Formula & Symmetry & Case & Method & Result \\
\hline
ZnIn2TeSe3 & P1 & at 600 K & r2SCAN+rVV10 & lattice thermal conductivity along the a axis within a single 100 nm grain 1.4 W/(m·K); intragranular κ$_{lat}$ along the b axis (grain size 100 nm) 1.5 W/(m·K); κ$_{L}$ along c in a single 100 nm grain 1.7 W/(m·K) \\
Ti$_{2}$Pr$_{2}$O$_{5}$S$_{2}$ & I4/mmm & - & DFT-r2SCAN & heat capacity per unit mass at constant volume and 298 K 0.432 J/(g K) \\
FeNaCs$_{2}$F$_{6}$ & Fm-3m & absolute temperature 300 K & r2SCAN+U & cubic anharmonic force as a percentage of the harmonic force at classical thermal displacements 28; percentage contribution of four-phonon processes to the scattering of heat-carrying phonons 15; wave-like tunneling share of κ$_{L}$ in percent 10 \\
Cs$_{2}$In$_{2}$Te$_{6}$O$_{16}$ & P-1 & - & DFT-r2SCAN & high-frequency dielectric constant 3.51; lattice contribution to the static dielectric constant 5.93; index of refraction (n) 1.87; refractive index anisotropy (Δn) 0.188; normal-incidence reflectivity from ε$_{∞}$ 0.093; optical polarizability 52.1 Å³ per formula unit \\
SnCuYSeS$_{2}$ & Cmcm & CB electrons & HSE06 + SOC & absolute Seebeck coefficient S(T = 900 K) at doping level N = 1e+18 cm⁻³ -677 μV K⁻¹; absolute Seebeck coefficient S(T = 900 K) at doping level N = 1e+19 cm⁻³ -479 μV K⁻¹; absolute Seebeck coefficient S(T = 900 K) at doping level N = 1e+20 cm⁻³ -282 μV K⁻¹; absolute Seebeck coefficient S(T = 900 K) at doping level N = 1e+21 cm⁻³ -107 μV K⁻¹ \\
beta-PbO$_{2}$ & P4$_{2}$/mnm & CB electrons & HSE06 + SOC & absolute Seebeck coefficient S(T = 900 K) at doping level N = 1e+18 cm⁻³ -32 μV K⁻¹; absolute Seebeck coefficient S(T = 900 K) at doping level N = 1e+19 cm⁻³ -43 μV K⁻¹; absolute Seebeck coefficient S(T = 900 K) at doping level N = 1e+20 cm⁻³ -61 μV K⁻¹ \\
MnTe$_{2}$ & Pnnm & - & DFT-r2SCAN & net spin moment 0.00 μB per atom \\
beta-WB & Cmcm & - & PBEsol + SOC & phonon energy at which the cumulative resistivity at 77 K reaches 50% of its total 17 meV \\